compound & symmetry & case & functional & remark & result \\
\hline
CH3CH2I* → C2H5* + I* on EtCp-precovered Ru(0001) (1.9 EtCp/nm²) & - & surface cell area 1.59 nm² & RPBE//rev-vdW-DF2 & any barrier to entering the layer is left out; further bonds break past the saddle & TS energy vs. gas-phase reactant 0.08 eV \\
bare Al(111) & - & band of the skeletal bend at C bonded to O and Ru (mixed with the symmetric Ru-C stretch of C bonded to O and Ru; skeletal bend at Ru bonded to three Al and six C; the highest in wavenumber of 3 such; 2 modes per cell) at the reacting site after the step Ru(dmbd)(CO)3 → Ru(dmbd)(CO)2* + CO* (dmbd = 2,3-dimethylbutadiene), 1.1 nm² cell & r2SCAN+rVV10 & not checked against measurements; the product may have lower forms & IIR per cell (E ⊥ surface) 21 km/mol \\
bare rutile GeO2(110) & - & ordered monolayer of the alcohol C8H18O (R-OH → RO* + H*, R = octyl, H* on a surface anion), 2.8 molecules per nm², 1 per cell & r2SCAN+rVV10 on rev-vdW-DF2 geometries & this kind of calculation missed its lab check; sensitive to the slab's thickness; such changes were mostly too negative & work function change upon coating (vacuum level shift, no band bending) -1.69 eV \\
amorphous Ga-Zn mixed oxide with a molar Ga-to-Zn ratio of 1:2 & - & Ga atom (with a share of the trapped electrons; neighbours O at 1.83, 1.85 and 1.88 Å; nearest metal Zn at 2.70 Å; 1.62 Å from the defect) at an O vacancy (charge 0; the missing O was bonded to 1 Ga and 2 Zn; nearest metals Zn at 1.6 Å, Zn at 1.6 Å, Ga at 1.6 Å, Zn at 3.3 Å and Zn at 3.4 Å) & HSE06 ΔSCF on r2SCAN geometries & not checked against measurements; a learned potential made the glass & gallium 2p core-level binding energy minus its mean value in the film without defects -0.61 eV \\
gaseous HfCl(NH2)3 & - & name: triamidochlorohafnium & binary-encounter-Bethe (BEB) theory on G0W0 levels//ωB97X-D3(BJ) & not checked against measurements & total electron impact ionisation cross-section at 10 eV 0.0517 Å²; total electron impact ionisation cross-section at 12 eV 0.927 Å²; total electron impact ionisation cross-section at 15 eV 3.22 Å²; total electron impact ionisation cross-section at 20 eV 7.07 Å²; total electron impact ionisation cross-section at 30 eV 12.1 Å²; total electron impact ionisation cross-section at 50 eV 16.1 Å² \\
wurtzite AlN doped with 8.33% Fe on the cation sites & - & cell relaxed to zero stress, single Al44Fe4N48 SQS, lowest-energy polarization inversion path found with no imposed uniformity, 48 f.u. & LDA & not checked against measurements & polarisation switching barrier 93.1 meV per formula unit \\
Al(CH3CH(CH2)CH3)2* + ZrBr4* → Al(CH3CH(CH2)CH3)2Br* + ZrBr3* at the Al-terminated D0_23-type ZrAl3(110) surface & - & - & optB88-vdW//rev-vdW-DF2 & the same calculation in rev-vdW-DF2 missed its lab check; further bonds break past the saddle & ΔE‡ from the separately adsorbed reactants 0.74 eV \\
hydroxylated α-Al2O3(0001), with 15.3 bridging OH per nm² & - & band of the skeletal bend at CH bonded to two C and Ru (2 modes per cell) at the reacting site after the step Ru(chd)(CO)3 → Ru(chd)(CO)2* + CO (chd = 1,3-cyclohexadiene), 1.4 nm² cell & rev-vdW-DF2 & such values missed their lab check in r2SCAN+rVV10; the product may have lower forms & harmonic freq. (intensity-weighted avg.) 585 cm^-1 \\
α-AlF3(01-12) with one added AlF3 unit & - & ligand transfer F* + SOCl2 → Cl* + SOFCl, which hands Cl to the added Al atom (originally bonded to 5 F), 1.92 nm² cell & transition-state theory on r2SCAN+rVV10 & this method missed its lab check on barriers; a lower path may exist; the barrier may be largely the molecule's release from another site & log10 of the pseudo-first-order rate constant in s⁻¹ per free site, from the gas at 1 Torr and 350 °C -9.2; log10 k (k in s⁻¹) at 150 °C, starting from the adsorbed state -18.6; log10 k (k in s⁻¹) at 250 °C, starting from the adsorbed state -12.5; log10 k (k in s⁻¹) at 350 °C, starting from the adsorbed state -8.3 \\
splitting of surface-bound SiH3Cl into adsorbed SiH2Cl and one hydrogen adatom on the silicon-terminated (10-12) face of TaSi2 precovered with 7.9 bromine atoms per square nanometer & - & surface cell area 1.53 nm² & RPBE//rev-vdW-DF2 & the surface itself rearranges; an adsorbed state may be short-lived; the layer has a lower arrangement that the search missed; may include a further rebuilding of the surface; the reactant is unbound in this method, so this means little & barrier height from the adsorbed reactant to the transition state 1.85 eV \\
Si on Ga's site near the interface of Si3N4 on the polar faces of Al0.25Ga0.75N & - & 3.2 Å into the Al0.25Ga0.75N from interface 1, the metal face, (0001), of Al0.25Ga0.75N against Si3N4 & HSE06 & one site in one model; this method missed its lab check & Et − Ev (+1/0), Al0.25Ga0.75N 3.69 eV \\
H-transfer step from adsorbed C2H2 to the Ir(100) surface, C2H2* → CHC* + H* & - & - & RPBE//rev-vdW-DF2 & not checked against measurements & reaction energy for separately adsorbed reactants and products 0.26 eV \\
shorted PbTiO3-based FeCAP (P4mm phase, (001) orientation) with Pt(001) electrodes & - & 17 cation planes thick, ending in TiO2, fcc Pt strained to fit the film, abrupt single-domain model, with Al in place of all the outermost cations at its top interface, polarized toward the top interface, reached by spontaneous reversal from the opposite polarity, planes counted from the interface that the polarization points away from & r2SCAN+rVV10 & not checked against measurements & average Bader charge of the cations in cation plane 7 2.30 e; average Bader charge of the cations in cation plane 8 1.43 e; average Bader charge of the cations in cation plane 9 2.30 e; average Bader charge of the cations in cation plane 10 1.43 e; average Bader charge of the cations in cation plane 11 2.30 e; average Bader charge of the cations in cation plane 12 1.43 e \\
single H substituting for one O in amorphous In–W oxide of composition In:W = 14:1 & - & - & HISS & a learned potential made the glass; not checked against measurements; only 4 of 12 sites gave a value & standard deviation over vacancy sites of the energy change per H on trapping H from H2 gas, charge 0 for the empty and +1 for the filled vacancy, Fermi level at the conduction band minimum (CBM) 0.40 eV \\
uncovered (111) face of In2O3 in its bixbyite form & - & O atom (bonded to C, and to In of the surface; accepting an H bond from O) of intact adsorbed hexafluoroacetylacetone (enol), adsorbed at an areal density of 0.56/nm² & PBEsol ΔSCF on r2SCAN+rVV10 geometries & its lab check passed, but had no case like this & O 1s binding energy (referenced to the vacuum level of the adsorbate-free surface, calibrated to one measured line) 536.78 eV; O 1s CLS relative to the substrate component 1.68 eV \\
zinc-blende InP & F-43m, No. 216 & interstitial hydrogen atom next to indium-site silicon, charge 0, C3v symmetry, local vibrational mode: the highest of 7, mainly a stretch of Si-H & r²SCAN & the neighbours' giving way would lower it by roughly 2% & 1D anharmonic fundamental frequency along this mode 1828 cm^-1; anharmonic v = 0 → 2 transition wavenumber 3571 cm^-1; anharmonic v = 0 → 1 transition wavenumber on deuteration (H → D) 1329 cm^-1; anharmonic H/D frequency ratio 1.376; relative anharmonic shift from the harmonic wavenumber -4.5 % \\
ZnGaInO4 & P2/m, No. 10 & antisite zinc on the gallium sublattice next to oxygen-site nitrogen, with an ordered cation distribution, O site with local environment 1 Ga + 3 In, mean neighbour distance 2.15 Å, net spin moment 1 μB when the charge is +3 and 2 μB when it is +2, in a metastable geometry when it is +2 & r²SCAN & it has rearranged away from the named sites; an unsure charge correction; from an extrapolated curve; such values missed their lab check & ΔE_rel at q = +2, initial geometry q = +3 0.76 eV; Huang–Rhys factor for lattice relaxation after the charge-state change +3 → +2, evaluated in charge state +2 35 \\
bare Rh(111) surface & - & reaction NH3 → NH2* + H* (dissociative adsorption), 0.99 nm² surface cell & transition-state theory on RPBE//r2SCAN+rVV10 & r2SCAN+rVV10 missed its lab check on barriers; its electronic state is in doubt; r2SCAN+rVV10's magnetism here may be an artefact & lg(r/s⁻¹) per free surface site, gas → TS, 1 Torr, 300 °C -5.6; lg(r/s⁻¹) per free surface site, gas → TS, 1 Torr, 400 °C -4.4; log10 k (s⁻¹) for barrier crossing from the adsorbed state, 100 °C -6.2; log10 k (s⁻¹) for barrier crossing from the adsorbed state, 200 °C -2.3; log10 k (s⁻¹) for barrier crossing from the adsorbed state, 300 °C 0.3; log10 k (s⁻¹) for barrier crossing from the adsorbed state, 400 °C 2.1 \\
alpha-Ge & - & interstitial manganese atom, at the measured lattice, charge +1, spin 2, about C3v symmetry, nucleus: Ge with 4 Ge at 2.43 to 2.53 Å and 1 Mn at 2.88 Å, 2.88 Å from the atom with the most spin, mean of 3 alike & DD-PBE0 on HSE06 geometries & the isotropic part lacks core polarization & isotropic hyperfine coupling A_iso of the ⁷³Ge nucleus -1.86 MHz; anisotropic ⁷³Ge hyperfine coupling constant b (A∥ = a + 2b) 0.20 MHz \\
bare GaN(10-10) & - & one impact of a neutral 15 eV Ar atom, incident along the normal, on a line that passes 1.79 Å from N at the top and 1.80 Å from Ga 0.3 Å below the top, slab at 0 K, at the moment of the greatest force on the projectile & r²SCAN & not checked against measurements; one trajectory, not a mean & E_pot − E_pot(slab at rest, projectile at ∞) 10.07 eV \\
gaseous V(OiPr)3 & - & name: triisopropoxovanadium & G0W0@ωB97X-D3(BJ)//ωB97X-D3(BJ) & not checked against measurements & vertical ionization energy from occupied level 19 (counted from the HOMO, degenerate levels as one) 19.0 eV; vertical ionization energy from occupied level 20 (counted from the HOMO, degenerate levels as one) 19.4 eV; vertical ionization energy from occupied level 21 (counted from the HOMO, degenerate levels as one) 22.4 eV; vertical ionization energy from occupied level 22 (counted from the HOMO, degenerate levels as one) 24.2 eV; vertical ionization energy from occupied level 23 (counted from the HOMO, degenerate levels as one) 29.7 eV; vertical ionization energy from occupied level 24 (counted from the HOMO, degenerate levels as one) 30.2 eV \\
TiB2 & P6/mmm & AlB2-type structure, in tension along [0001], other stresses relaxed & r²SCAN & past the first instability in r2SCAN & lateral strain in the [2-1-10] direction at 27.5% elongation -1.9 %; lateral strain in the [2-1-10] direction at 30% elongation -2.0 %; lateral strain in the [2-1-10] direction at 32.5% elongation -2.1 %; lateral strain in the [2-1-10] direction at 35% elongation -2.2 %; lateral strain in the [2-1-10] direction at 37.5% elongation -2.4 %; lateral strain in the [2-1-10] direction at 40% elongation -2.5 % \\
amorphous SiO2 on amorphous InGaZnO4 & - & O atom (bonded to 1 Ga at 1.85 Å, 1 Zn at 1.92 Å and 1 In at 2.12 Å; 2.8 Å from the defect's centre; 4.1 Å into the amorphous InGaZnO4 from the interface) at an O vacancy (charge +2; 2.2 Å into the amorphous InGaZnO4 from the interface) in a stack & HSE06 ΔSCF & atoms' shifts narrowly missed their lab check; one small model of the interface; includes a wider rearrangement of the stack; an unsure alignment; the defect has rebonded away from its first site & EB − ⟨EB⟩ for O 1s (average taken inside the amorphous InGaZnO4 without the defect) 0.18 eV \\
4H-SiC & P63mc, No. 186 & antisite silicon on the carbon sublattice next to antisite carbon on the silicon sublattice, 4H polytype, charge +1, spin 1/2, on the hexagonal site of C and the quasi-cubic site of Si, about Cs symmetry, nucleus: Si with 3 C at 1.85 to 1.87 Å and 1 Si at 2.26 Å, 2.26 Å from the atom with the most spin, mean of 2 alike & HSE06 & the isotropic part lacks core polarization & eigenvalue of A(²⁹Si) closest to zero 9.35 MHz; middle principal silicon-29 HFC value by magnitude 10.9 MHz; silicon-29 hyperfine interaction along the principal axis of strongest coupling -41.3 MHz \\